| formula | symmetry | case | functional | result |
|---|---|---|---|---|
| ordered InP₀.₅As₀.₅ | R3m, #160 | +3% biaxial strain in the (0001) plane | PET-OMat-S (machine-learned potential) | lowest zone-center optical phonon frequency (negative if imaginary) 38.99 cm-1 |
| PbBeSSe | R3m, #160 | - | PBEsol | lowest zone-center optical phonon frequency (negative if imaginary) 28.00 cm-1 |
| ordered K₀.₅Na₁.₅HOCl | Pm, #6 | - | PBEsol | me* 0.43 m_e |
| Ba₂BO₃Br | P3̄m1, #164 | - | HSE06 | heat of formation -2.8 eV per atom |